Simulation summary

* Pd$_{2}$Te$_{2}$IBr$_{3}$ [Pm]: r²SCAN+D3(BJ) (remark: doubtful: the cell and its end members may not have kept one structure) energy of mixing from PdTeI2 and PdTeBr2 in the P21/m structure 2.113 meV/atom